Computed values

Task: estimate the r2SCAN result for monoclinic cesium potassium titanium oxide Cs4K2Ti2O7 [P21/c].
Answer: shear modulus μ 15 GPa and elastic modulus 40 GPa

Q: What does r2SCAN give for trigonal Rb2Ba3Ta2W2O15 [P-3m1] (temperature: 300)?
A: The largest eigenvalue of κ_lat (r2SCAN, phonon BTE, T = 300 K) is 3.02 W m⁻¹ K⁻¹, the isotopically pure average lattice thermal conductivity at 300 K (r2SCAN, BTE) is 2.32 W m⁻¹ K⁻¹, the 4ph scattering rate Γ_4ph normalised by the total rate for heat-carrying modes at 300 K (BTE with r2SCAN force constants) is 8.9 %, the phonon mean free path at 50% cumulative lattice thermal conductivity at 300 K (BTE, r2SCAN) is 10.3 nm, the phononic thermal conductivity κ_ph parallel to the crystallographic a axis at 300 K from the BTE at the r2SCAN level is 3.02 W m⁻¹ K⁻¹ and the κ_lat,b (300 K, BTE, r2SCAN) is 3.02 W m⁻¹ K⁻¹.